## Ru$_6$IrAg in P4/mmm, #123, Cu$_\text{Ag}$, 1 in 4
MACE-MPA-0 (machine-learned potential) results
energy of substitution: -0.91 eV

## Sc$_3$PdGa$_2$ in P4/mmm, #123, (101) surface, 12.6 Å film
HSE06 results
remark: doubtful: it includes the strain energy of another functional's geometry
surface energy σ: 1.56 J m⁻²

## Fe$_4$Pt$_2$Pd$_2$Ni, (100) film, about 11 Å thick (on the ordered crystal's own axes), with Ag for the outermost Pd
PBEsol results
remark: doubtful
DOS near E$_F$ (about ±0.2 eV): 0.848 states/eV per atom
spin polarisation near the Fermi level: -50.73 %

## Cu$_3$VS$_2$Te$_2$ in Cmm2, #35, Zn$_\text{Cu}$ (site 2 of 2), 1 in 12
RS-DDH results
calculated max. energy gap near E$_F$: 0.446 eV
calculated energy gap between occupied and unoccupied states: 0.446 eV
net μ$_{spin}$ per cell: 1 μB
maximum atom-resolved spin moment: 0.722 μB

## Al$_4$P$_3$As in P3m1, #156, (11$\bar{2}$0) surface, 5.8 Å film
PBEsol results
surface energy σ: 0.90 J m⁻²

## Ge$_2$ZrF$_8$ in C2/m, #12, sheet, 2 layers
HISS results
remark: doubtful
hole effective mass (harmonic mean over directions): 1.680 m_0

## VNb$_4$O$_{12}$ in P1, #1
r²SCAN results
maximum atom-resolved spin moment: 0.798 μB

## BaAg2SiSe2Te2 in C2, (100) surface, 14.7 Å film
HISS results
remark: doubtful: the cells may differ in a second way, such as a distortion that only some of them made, so their differences needn't come from the stated change
ionisation energy: 5.88 eV

## SrCuSn$_2$ in Cmcm, #63, (001) surface, 6.8 Å film
r²SCAN results
remark: doubtful
DOS near E$_F$ (about ±0.2 eV): 0.600 states/eV per atom

## V$_{12}$Ge$_3$As in Fm$\bar{3}$, #202
PET-OMat-S (machine-learned potential) results
compression modulus: 160 GPa

## ScGeTe$_3$ in P2$_1$/m, #11
HSE06 results
DOS near E$_F$ (about ±0.2 eV): 0.312 states/eV per atom

## W$_5$Al in C2/m, #12
SevenNet-0 (machine-learned potential) results
heat of formation: -0.07 eV per atom